DFT (r2SCAN) predicts that monoclinic Nb₄WCN₄ (space group C2) has a ρ_calc of 9.60 g cm⁻³, an energy relative to competing phases of 57 meV per atom, a cohesive energy of 7.10 eV/atom and a Fermi-level density of states of 0.10 per eV per atom.
DFT (r2SCAN) gives tetragonal Ta₅WCrC₅ (space group P4/nmm) a maximum local magnetic moment of 2.08 μB, a magnetization of 0.00 T, a magnitude of the spin polarisation P at the Fermi energy of 0.00 % and an energy advantage of parallel spin alignment over the best alternative arrangement of -178 meV per magnetic atom.
DFT (r2SCAN) predicts that rhombohedral La₆TeO₁₂ (space group R3̄) has a compression modulus of 129 GPa.
r²SCAN+U predicts that Ti4W6O25 (space group Cmmm) has an average volume per atom of 12.9 Å3/atom.
DFT (r2SCAN) gives half-Heusler ThNiSn a compression modulus of 105 GPa.
HSE06+D3 predicts that orthorhombic CdAl₂S₄ (space group Pnma) has a calculated VBM–CBM gap of 3.71 eV. Measurements on CdAl2S4 (tetragonal, I-4) find a band gap of 4.2 eV (approximate).
DFT (r2SCAN) predicts that alpha-NaAlO2 (space group R-3m) has a formation energy of -2.81 eV/atom. Measurements on NaAlO2 (Pna21) find a formation enthalpy of -1133 kJ/mol (298 K).
r²SCAN+rVV10 gives an orthorhombic CsNaSiAs₂(010) slab (space group Cmme) an ionisation energy I at the semilocal level of 1.87 eV and a semilocal EA of 0.79 eV.
DFT (r2SCAN) predicts that a rhombohedral Li₂Zr₃N₄(0001) slab (space group R3m) has a γ_surf of 0.24 J m-2.
DFT (r2SCAN) predicts that tetragonal La₄ON (space group P4/nmm) has a compression modulus of 55 GPa.
DFT (r2SCAN) gives a neutral vacant Ti site in hexagonal TiWC₂ (space group P6₃/mmc) a vacancy formation energy of the least electronegative element of 6.35 eV and a vacancy-induced Δμ_tot of 0.00 μB.
HSEsol gives triclinic Sr₇PdSc₁₆Se₃₂ (space group P1̄) a formation energy of -1.96 eV/atom.